DFT results

## cubic Sc3ZrO (Pm-3m, no. 221)
DFT-HSE06 results
density of states within about 0.4 eV of the Fermi level: 1.077 states/eV per atom

## rhombohedral Sc3VRu4 (R-3m, no. 166)
DFT-r2SCAN results
density of states within about 0.4 eV of the Fermi level: 0.587 states/eV per atom